DFT results

When ordered In0.5Sc0.5N (P3m1, #156) is calculated with PBE, the Voigt–Reuss–Hill shear modulus is 48.19 GPa, the VRH Young's modulus is 128.6 GPa, the elastic constant C11 is 211.2 GPa, the elastic constant C12 is 109.5 GPa and the elastic constant C13 is 93.53 GPa. When B2 TiZn is calculated with PBEsol (remark: doubtful), the Voigt–Reuss–Hill shear modulus is 57.49 GPa, the VRH Young's modulus is 150.2 GPa, the elastic constant C11 is 157.0 GPa and the Voigt-Reuss-Hill Poisson ratio ν_VRH is 0.306. We ran PET-OMat-S (machine-learned potential) on Ag12Sn3Sb (Pmm2, #25) and found that its Voigt–Reuss–Hill shear modulus is 16.47 GPa, its VRH Young's modulus is 46.00 GPa, its Voigt-Reuss-Hill Poisson ratio ν_VRH is 0.396, its longitudinal acoustic velocity (polycrystalline average) is 3.192 km s⁻¹, its vt (polycrystal) is 1.323 km s⁻¹ and its elastic-constant Debye temperature TD is 165.4 K. We ran PET-OMAD-S (machine-learned potential) on shcherbinaite (V2O5) and found that its Voigt–Reuss–Hill shear modulus is 26.32 GPa, its VRH Young's modulus is 66.93 GPa, its Voigt-Reuss-Hill Poisson ratio ν_VRH is 0.271, its longitudinal acoustic velocity (polycrystalline average) is 4.998 km s⁻¹, its vt (polycrystal) is 2.799 km s⁻¹ and its elastic-constant Debye temperature TD is 396.1 K. When zinc-blende AlSb is calculated with PBEsol, the Voigt–Reuss–Hill shear modulus is 28.74 GPa, the VRH Young's modulus is 73.19 GPa, the elastic constant C11 is 80.38 GPa, the elastic constant C12 is 40.55 GPa and the elastic constant C44 is 36.74 GPa. Measurements on AlSb (F-43m) find a shear modulus of 32.5 GPa (isotropic average), a Young's modulus of 79.4 GPa (zincblende, isotropic polycrystal average), a C11 of 89.4 GPa (cubic ZnS structure), a C12 of 43.4 GPa (single crystal, 300 K) and a C44 of 41.55 GPa (sphalerite, 300 K, ultrasonic wave propagation). We ran PET-OMat-S (machine-learned potential) on LiBeAs (P4/nmm, #129) and found that its Voigt–Reuss–Hill shear modulus is 41.17 GPa, its VRH Young's modulus is 100.6 GPa, its elastic constant C11 is 158.9 GPa, its elastic constant C12 is 13.88 GPa, its elastic constant C13 is 24.65 GPa and its elastic constant C33 is 103.8 GPa. When IrRhNiAl3 (P3m1) is calculated with SevenNet-0 (machine-learned potential), the Voigt–Reuss–Hill shear modulus is 24.33 GPa, the VRH Young's modulus is 70.00 GPa, the elastic constant C11 is 253.4 GPa, the elastic constant C12 is 169.7 GPa, the elastic constant C13 is 154.8 GPa and the elastic constant C33 is 248.1 GPa. When MgCu2GeTe4 (I-4, #82) is calculated with PET-MAD-S 1.6 (machine-learned potential), the Voigt–Reuss–Hill shear modulus is 18.93 GPa, the VRH Young's modulus is 50.23 GPa, the elastic constant C11 is 63.32 GPa, the elastic constant C12 is 40.43 GPa, the elastic constant C13 is 41.08 GPa and the elastic constant C33 is 63.53 GPa. When BaFe2SnO6 (R3) is calculated with SevenNet-0 (machine-learned potential), the Voigt–Reuss–Hill shear modulus is 48.22 GPa, the VRH Young's modulus is 127.3 GPa, the elastic constant C11 is 213.9 GPa, the elastic constant C12 is 87.43 GPa, the elastic constant C13 is 68.48 GPa and the elastic constant C33 is 188.2 GPa. When Ni3Sn2Bi2 (C2/m) is calculated with PET-OMat-S (machine-learned potential), the Voigt–Reuss–Hill shear modulus is 31.50 GPa, the VRH Young's modulus is 83.56 GPa, the Voigt-Reuss-Hill Poisson ratio ν_VRH is 0.326, the longitudinal acoustic velocity (polycrystalline average) is 3.496 km s⁻¹, the vt (polycrystal) is 1.775 km s⁻¹ and the elastic-constant Debye temperature TD is 219.2 K. When Zr3Si3N8 (Imm2, #44) is calculated with PET-OMat-S+D3(BJ) (machine-learned potential), the Voigt–Reuss–Hill shear modulus is 58.39 GPa, the VRH Young's modulus is 155.8 GPa, the Voigt-Reuss-Hill Poisson ratio ν_VRH is 0.334, the longitudinal acoustic velocity (polycrystalline average) is 6.959 km s⁻¹, the vt (polycrystal) is 3.476 km s⁻¹ and the elastic-constant Debye temperature TD is 513.9 K. When MnFeNi2 (Cmmm, #65) is calculated with PET-OMat-S (machine-learned potential), the Voigt–Reuss–Hill shear modulus is 55.49 GPa, the VRH Young's modulus is 139.6 GPa, the Voigt-Reuss-Hill Poisson ratio ν_VRH is 0.258, the longitudinal acoustic velocity (polycrystalline average) is 4.552 km s⁻¹, the vt (polycrystal) is 2.601 km s⁻¹ and the elastic-constant Debye temperature TD is 380.7 K.